Simulation summary

crystal; space group; case; method; remark; HSE06+TS exfoliation energy [meV/Å^2]
H2TeO4; P21/c, #14; scheme: MBD, parts: layers; HSE06+TS (on r²SCAN+rVV10's structures); -; 24.9
Nb5S8F2; R3m; scheme: MBD-FI, parts: layers; HSE06+TS (on r²SCAN+rVV10's structures, with its gain from restacking); -; 15.7
Sn2O3; R-3, #148; scheme: MBD-FI, parts: layers; HSE06+TS (on r²SCAN+rVV10's structures); -; 18.1
HfTe3; P21/m; scheme: MBD-FI, parts: layers; HSE06+TS; -; 30.0
AlV2O6F·2H2O; C2/m, #12; scheme: MBD-FI, parts: layers; HSE06+TS (on r²SCAN+rVV10's structures); -; 60.7
LiTiV2F15; R3c; scheme: MBD-FI, parts: layers; HSE06+TS (on r²SCAN+U+rVV10's structures); unreliable with an alkali metal; 17.9
Cr5Bi2O18; C2, #5; scheme: MBD-FI, parts: layers; HSE06+TS (on r²SCAN+rVV10's structures); -; 19.1
SbAsO4; P21/m, #11; scheme: MBD-FI, parts: layers; HSE06+TS (on r²SCAN+D4's structures); -; 23.2